DFT results

[r2SCAN] NdNi3Ga2 in P-62m: modulus of rigidity = 44 GPa, E = 117 GPa
[r2SCAN] BaAuAl2Ge in I4mm: modulus of rigidity = 40 GPa, E = 99 GPa
[r2SCAN+rVV10] MgAl2S4 in R-3m: modulus of rigidity = 24 GPa, E = 60 GPa
[PBEsol] La31Cr in Pm-3m: modulus of rigidity = 17 GPa, E = 42 GPa
[r2SCAN] HfMn6GaGe5 in P6mm: modulus of rigidity = 97 GPa, E = 238 GPa
[r2SCAN+rVV10] Al2GeTe in I-42d: modulus of rigidity = 33 GPa, E = 82 GPa
[r2SCAN] MnGa4O8 in C2/m: modulus of rigidity = 80 GPa, E = 207 GPa
[r2SCAN] Mn5Si3-type Zr5Si3: modulus of rigidity = 89 GPa, E = 218 GPa; vs measured: Young's modulus = 220 GPa
[r2SCAN] W3B2 in P4/mbm: modulus of rigidity = 195 GPa, E = 493 GPa
[r2SCAN+rVV10] Bi3TeS6 in P21/m: modulus of rigidity = 18 GPa, E = 45 GPa
[r2SCAN] CaTeO4 in Pbcn: modulus of rigidity = 44 GPa, E = 115 GPa
[r2SCAN] Th3P4-type La3Se4: modulus of rigidity = 23 GPa, E = 62 GPa
[r2SCAN] FeAl7Si8O28 in P1: modulus of rigidity = 84 GPa, E = 210 GPa
[r2SCAN] Sc5GeSe5 in C2/m: modulus of rigidity = 50 GPa, E = 122 GPa
[r2SCAN] RhCuGa2 in Cmme: modulus of rigidity = 81 GPa, E = 209 GPa
[r2SCAN] Cu2NiMn3O8 in P4332: modulus of rigidity = 66 GPa, E = 177 GPa
[r2SCAN] MnPt4 in I4/m: modulus of rigidity = 73 GPa, E = 199 GPa
[r2SCAN] Mg3Au6Zn in P21/m: modulus of rigidity = 27 GPa, E = 76 GPa
[r2SCAN] Co2Ni3 in I4/mmm: modulus of rigidity = 96 GPa, E = 251 GPa; vs measured: Co0.4Ni0.6 (alloy, Fm-3m): Young's modulus = 199.07 GPa (film, electrodeposited)
[r2SCAN] pyrite-type PtAs2: modulus of rigidity = 99 GPa, E = 245 GPa
[r2SCAN+rVV10] FeCo5 in P-3m1: modulus of rigidity = 112 GPa, E = 286 GPa
[r2SCAN] Sr7MnRh8Te8O48 in C2: modulus of rigidity = 45 GPa, E = 118 GPa
[r2SCAN] LiPdCdIn in F-43m: modulus of rigidity = 31 GPa, E = 84 GPa
[PBEsol] Ti2CuSi4 in Cmcm: modulus of rigidity = 109 GPa, E = 262 GPa